## HfTi2CN2 (010) surface [#44], 6.5 Å thick layer
PBEsol results
mean nearest-neighbour distance: 2.100 angstrom
film thickness (nucleus to nucleus): 4.433 angstrom
shortest interatomic contact: 2.033 angstrom

## Al2B2PN3 [#6]
SCAN results
remark: doubtful: it includes the strain energy of another functional's geometry
AlBN2–AlBP2 mixing energy (Pmc21 endmembers as reference): 425.2 meV per atom

## AuPtAg [#15]
PBEsol results
V/N: 16.1 Å³/atom

## Sn2SiGe3 [#156], neutral native germanium interstitial (Ge_{i}), 24 atoms per supercell
LDA results
average DOS within approximately ±0.4 eV of the Fermi level: 0.210 states/eV per atom